- c-silicon, gallium-vacancy complex, charge 0, spin 1/2, about Cs symmetry, nucleus: Si with 4 Si at 2.35 to 2.36 Å, 3.83 Å from the atom with the most spin, mean of 2 alike: HSE06 hybrid DFT (remark: the isotropic part lacks core polarization) isotropic part of the ²⁹Si hyperfine tensor -27.4 MHz, silicon-29 dipolar hyperfine coupling constant (A∥ − A_iso)/2 -4.76 MHz
- alpha-quartz SiO2 in P3221, Mg on Si's site, charge -1, spin 1/2, about C1 symmetry, nucleus: Si with 4 O at 1.56 to 1.64 Å, 3.65 Å from the atom with the most spin: HSE06 hybrid DFT (remark: HSE06, which gave the structure, may spread the hole too far; the isotropic part lacks core polarization) isotropic part of the ²⁹Si hyperfine tensor 0.87 MHz, silicon-29 dipolar hyperfine coupling constant (A∥ − A_iso)/2 -0.26 MHz
- beta-silicon nitride in #176, complex of substitutional phosphorus on the silicon site and the nitrogen vacancy, charge -3, spin 1/2, on the N site with 3 Si at a mean 1.74 Å, about Cs symmetry, nucleus: Si with 4 N at 1.63 to 1.78 Å, 4.07 Å from the atom with the most spin: PBEsol on HSE06 geometries (remark: its atoms moved far from the named sites; the isotropic part lacks core polarization) isotropic part of the ²⁹Si hyperfine tensor -27.8 MHz, silicon-29 dipolar hyperfine coupling constant (A∥ − A_iso)/2 -2.48 MHz
- 3C-SiC in F-43m, N on C's site next to a vacancy of C, 3C polytype, charge 0, spin 1/2, about Cs symmetry, nucleus: Si with 2 C at 2.01 to 2.02 Å and 3 Si at 2.37 to 2.64 Å, 2.63 Å from the atom with the most spin: r²SCAN on HSE06 geometries (remark: the isotropic part lacks core polarization) isotropic part of the ²⁹Si hyperfine tensor 84.1 MHz, silicon-29 dipolar hyperfine coupling constant (A∥ − A_iso)/2 -8.27 MHz